First-principles data

DFT (PBEsol) gives interstitial F at the Σ5 (310)[001] symmetric tilt grain boundary in RuAl with the CsCl structure (area per solute atom of 0.84 nm²) (remark: not checked against measurements) a minimum segregation energy over all sites, referenced to an interstitial site in bulk RuAl (negative = attractive) of -2.66 eV.
DFT (r2SCAN) predicts that interstitial N at the RuAl(110)/Si-terminated 3C-SiC(111) interface (area per solute 1.64 nm², supercell with 13:20 surface cells, rotation angle 16.1°, in-plane strains in SiC of 0.8% and -1.3%) (remark: not checked against measurements; an idealized interface, with no sites tried inside the SiC) has a minimum segregation energy over all sites, referenced to an interstitial site in bulk RuAl (negative = attractive) of -1.43 eV.